Simulation summary

formula & system & theory & remark & quadrupole coupling C_Q of ⁷¹Ga [MHz] & field-gradient asymmetry η \\
\hline
amorphous InGaZnO4 of low density (5.24 g/cm³) & Ga atom (neighbours O at 1.81, 1.84 and 1.87 Å; H at 1.62 Å; nearest metal Zn at 3.13 Å; 1.6 Å from the defect) at an O vacancy holding one H (charge +1; as H on metal; the missing O was bonded to 1 In, 1 Ga and 1 Zn; nearest metals Ga at 1.6 Å, Zn at 2.1 Å, In at 2.5 Å, Zn at 3.0 Å and In at 3.6 Å) & r²SCAN & such values missed their lab check; a learned potential made the glass; the sign means little, as η is near 1 & 12.6 & 0.99 \\